DFT results

formula  system  functional  remark  result
amorphous In-Ga-Zn-O (In:Ga:Zn = 3:2:1)  H atom (of a hydroxyl; nearest O at 0.972 and 2.48 Å; its O has Ga at 2.04 Å (which has 5 O), In at 2.22 Å (6 O), In at 2.41 Å (6 O)) at interstitial H (charge +1; as a hydroxyl; nearest metals Ga at 2.5 Å, In at 2.6 Å, In at 2.8 Å, In at 3.1 Å and In at 3.3 Å)  HSE06 on r²SCAN geometries  such values missed their lab check, which had only other elements; a learned potential made the glass  quadrupole coupling C_Q of ²H 0.282 MHz; field-gradient asymmetry η 0.04
a-InGaZnO4 model prepared by cooling at 3 K/ps  O atom (bonded to 3 In; 2.90 Å from the defect) at an O vacancy with one H 2.3 Å away (charge -1; as H on metal; the missing O was bonded to 2 In and 1 Ga; the metals nearest to the vacant site are Ga at 1.4 Å, In at 1.8 Å, In at 2.2 Å, Ga at 3.3 Å and Zn at 3.5 Å)  r²SCAN  such values missed their lab check; a learned potential made the glass; metals trap two of the electrons, and in HSE06 such forms are almost never as stable as charge +1  quadrupole coupling C_Q of ¹⁷O 4.82 MHz; field-gradient asymmetry η 0.51